r²SCAN+D4 gives Ga4BAs5 (space group R3m, No. 160) (-0.5% uniaxial deformation along [11-20]) a computed VBM–CBM gap of 0.22 eV. DFT (PBEsol) gives CsKBe2Br6 (space group Cm, No. 8) a maximum zone-centre vibrational frequency of the computational cell of 542.8 cm^-1, an energy relative to the composition-weighted average of CsBeBr3 and KBeBr3 in their Cmc21 forms of 1.604 meV per atom and an orientationally averaged effective hole mass (harmonic average) of 1.868 m_e. DFT (PBEsol) gives MgSc2O (space group R-3m) a ρ(300 K) of 49.1 uOhm cm. PBEsol+SOC gives HfNbN2 (space group P6_3/mmc, No. 194) (remark: doubtful) a DOS near E_F (about ±0.2 eV) of 0.477 states/eV per atom.